Calculated properties

Q: What does r2SCAN ΔSCF give for Te on As's site next to a vacancy of Al in zinc-blende AlAs (space group F-43m) (charge -2, atom: Te with 3 Al at 2.63 Å, part of the defect) (remark: such values missed their lab check, which had only other elements; one k-point can split like atoms by about 0.3 eV; less sure, as charge may have moved towards the hole)?
A: The Te 3d binding energy minus that of tellurium substituting for arsenic in charge state +1 is -1.57 eV and the Te 3d XPS shift due to final-state effects (referenced to tellurium substituting for arsenic in the +1 charge state) is 0.03 eV.

Task: estimate the HSE06 ΔSCF on r2SCAN geometries result for Mg incorporated on the Ga sublattice neighboring Te incorporated on the P sublattice in zinc-blende gallium phosphide (charge 0, atom: Te with 3 Ga at 2.61 Å and 1 Mg at 2.72 Å, part of the defect) (remark: such values missed their lab check, which had only other elements; one k-point can split like atoms by about 0.3 eV).
Answer: Te 3d binding energy minus that of tellurium substituting for phosphorus in charge state +1 -0.56 eV

Q: What does PBEsol ΔSCF on r2SCAN geometries give for Be on Ga's site next to Te on As's site in CuAu-I ordered InGaAs2 (space group P-4m2) (In and Ga in alternate (001) planes (the real alloy is mostly random), charge 0, atom: Te with 1 Be at 2.56 Å, 1 Ga at 2.72 Å and 2 In at 2.84 Å, part of the defect) (remark: such values missed their lab check, which had only other elements; one k-point can split like atoms by about 0.3 eV)?
A: The Te 3d binding energy minus that of tellurium substituting for arsenic in charge state +1 is -0.27 eV.

Task: estimate the r2SCAN ΔSCF result for Si incorporated on the As sublattice neighboring Te incorporated on the As sublattice in ZB gallium arsenide (charge 0, atom: Te with 4 Ga at 2.66 to 2.71 Å, part of the defect) (remark: such values missed their lab check, which had only other elements; one k-point can split like atoms by about 0.3 eV).
Answer: Te 3d binding energy minus that of tellurium substituting for arsenic in charge state +1 -0.28 eV, initial-state contribution to the Te 3d core-level shift relative to substitutional Te on the As site in charge state +1 -0.27 eV and Te 3d XPS shift due to final-state effects (referenced to tellurium substituting for arsenic in the +1 charge state) -0.01 eV

Q: What does PBEsol ΔSCF on r2SCAN geometries give for Cl incorporated on the Te sublattice neighboring Na incorporated on the Cd sublattice in sphalerite-type cadmium telluride (charge 0, atom: Te with 3 Cd at 2.79 to 2.81 Å and 1 Na at 3.04 Å, 3.0 Å from the defect) (remark: such values missed their lab check, which had only other elements)?
A: The binding-energy shift of the Te 3d photoemission peak from its position in the defect-free material is -0.35 eV.